DFT results

In2Nb6Ti (C2/m, No. 12) by r2SCAN => ρλ along the worst axis 28.5 ×10⁻¹⁶ Ω m²
Ba2B10O17 (P-1, No. 2) by r2SCAN => electron effective mass m* 0.75 m0
C16H20CuMo6N6O22 (P-1, No. 2) by r²SCAN+rVV10 => electron density-of-states effective mass 12 m0, Nc at room temperature 1.1e+21 per cm³, E(next same-spin CB) − E(lowest CB) 0.79 eV, energy distance to the bottom of the conduction band of opposite spin 0.80 eV, hole density-of-states effective mass 11 m0, 300 K effective density of valence-band states NV 9.5e+20 per cm³
ZnPtMn (Imm2, No. 44) by r2SCAN => distance between the nearest manganese and zinc atoms 2.69 Å, distance between the nearest manganese and platinum atoms 2.70 Å
Zn6Cu8Mn (R-3, No. 148) by r2SCAN => ωp 5.99 eV, root-mean-square Fermi velocity 7.80 ×10⁵ m/s, bulk resistivity × electron mean free path 11.3 ×10⁻¹⁶ Ω m², plasma frequency along the direction where it is lowest 5.52 eV, largest principal value of ωp 6.21 eV, resistivity × MFP along the best axis 10.6 ×10⁻¹⁶ Ω m²
AlIn5La6 (Immm, No. 71) by r2SCAN => mean Bader atomic volume of lanthanum 26.3 Å3, mean Bader atomic volume of indium 35.0 Å3, mean Bader atomic volume of aluminum 32.9 Å3
MgAg3Al3 (R-3) by r2SCAN => ⟨ε2^inter⟩ (800–2500 nm) 16
Sr2MnScSe5 (Cmc21) by r²SCAN+rVV10 => Sr 4d projected DOS at the Fermi level (states/eV per Sr atom) 0.027, Mn 3d projected DOS at the Fermi level (states/eV per Mn atom) 0.39, Sc 3d projected DOS at the Fermi level (states/eV per Sc atom) 0.050, Se 4p projected DOS at the Fermi level (states/eV per Se atom) 0.29